DFT results

r²SCAN run on B2 ZrPd(100) (space group Pm-3m), Zr termination above Pd and, on the other side, Pd termination above Zr finished: mean surface energy γ = 1.83 J/m^2, mean surface stress (fxx + fyy)/2 (tension positive) = 1.1 N/m